Crystal & System & Theory & Remark & log10 of the equilibrium fractional coverage by the intact molecule at 250 °C, ignoring reactions \\
\hline
amorphous SiO$_2$ surface with an OH density of 4.1 nm⁻² & HfCl4 adsorbed on a full inhibitor layer of butanoic acid (bound by nPrCOOH + OH* → C4H7O2* + H2O; 3.4 per nm²), less one molecule per cell,, at a gas pressure of 10 Pa, in a 1.45 nm² simulation cell & transition-state theory on ωB97M-V//r²SCAN+rVV10 & not checked against measurements; one patch of a glass that a learned potential made; the slab has a lower form; with estimated vibrations & 0.0 \\
a-Si$_3$N$_4$ with 4.3 NH$_2$/nm² and 4.3 NH/nm² & HfCl4 adsorbed on a full inhibitor layer of dichlorodimethylsilane (bound by SiMe2Cl2 + H* → SiC2H6Cl* + HCl; 2.6 per nm²), less one molecule per cell,, at a gas pressure of 10 Pa, in a 1.16 nm² simulation cell & transition-state theory on HSE06-D3(BJ)//r²SCAN+rVV10 & not checked against measurements; one patch of a glass that a learned potential made; the slab has a lower form; with estimated vibrations & 0.0 \\
clean (110) surface of tungsten & SiH3(NSi2H6) adsorbed on a full inhibitor layer of aniline (bound by aniline → C6H6N* + ½ H2; 2.0 per nm²), less one molecule per cell,, at a gas pressure of 10 Pa, in a 1.48 nm² simulation cell & transition-state theory on r²SCAN+rVV10 & not checked against measurements; with estimated vibrations & 0.0 \\
clean (0001) surface of ruthenium & methoxo(methyl)bis(methylcyclopentadienyl)hafnium adsorbed on a full inhibitor layer of 3-hexyne (bound by hexyne → C6H9* + ½ H2; 3.2 per nm²), at a gas pressure of 10 Pa, in a 1.57 nm² simulation cell & transition-state theory on r²SCAN+rVV10 & not checked against measurements; with estimated vibrations & -8.7 \\